{"compound": "Ca₅PdAg₄(110) surface", "space_group": "P4/mmm", "system": "5.1 Å thick film", "method": "DFT (r2SCAN)", "workfunction [eV]": 2.6}
{"compound": "RhNi₃(111) surface", "space_group": "Pm3̄m", "system": "4.1 Å thick film", "method": "PBEsol+SOC", "N(E) within ~0.2 eV of EF [states/eV per atom]": 1.590, "largest local spin magnetic moment μ_spin [μB]": 0.897, "largest orbital moment magnitude on any atom [μB]": 0.058}
{"compound": "Cu₅Zn₆(010) surface", "space_group": "Immm", "system": "9.4 Å thick film", "method": "PET-OMAD-S (machine-learned potential)", "surface energy [J/m^2]": 1.5}
{"compound": "InGaAsSb", "space_group": "P4̄m2", "system": "neutral point defect Cuᵢ, supercell of 32 atoms", "method": "DFT (LDA)", "theoretical electronic gap between occupied and empty levels [eV]": 0.000}
{"compound": "Nb₄AlB", "space_group": "P4/mcc", "system": "neutral point defect Nᵢ, supercell of 24 atoms", "method": "DFT (LDA)", "N(E) within ~0.4 eV of EF [states/eV per atom]": 0.536}
{"compound": "AgAu₃O₆", "space_group": "P1", "method": "DFT (r2SCAN)", "remark": "doubtful", "hole effective mass mh* harmonically averaged over directions [mₑ]": 2.341}
{"compound": "Sr₂CaPt₆PdB₂", "space_group": "C2/m", "system": "point defect Cu_Pt, on 1 of 18 sublattice sites", "method": "DFT (r2SCAN)", "energy of substitution [eV]": 1.2}
{"compound": "ZnO", "space_group": "R3m", "system": "N substituting for O (site 3 of 4), 25% N", "method": "AM05", "remark": "doubtful", "total magnetization of the cell [μB]": 0.223, "largest local spin magnetic moment μ_spin [μB]": 0.124}
{"compound": "Pt₅Cu₂Ga", "space_group": "Pbam", "method": "DFT-PBEsol", "mean atomic volume [Å³/atom]": 14}
{"compound": "KTl", "space_group": "P6₃/mmc", "method": "DFT (r2SCAN)", "mean atomic volume [Å³/atom]": 39}
{"compound": "MoO₃", "space_group": "P4/nmm", "method": "PET-OMAD-S (machine-learned potential)", "G_VRH [GPa]": 66.99, "Young's modulus (Voigt–Reuss–Hill average) [GPa]": 165.7, "C11 [GPa]": 272.0, "C12 [GPa]": 149.0, "C13 [GPa]": 64.72, "C33 [GPa]": 80.33}
{"compound": "BaCaSnP₂", "space_group": "Cmc2₁", "method": "DFT (LDA)", "theoretical Eg [eV]": 0.4}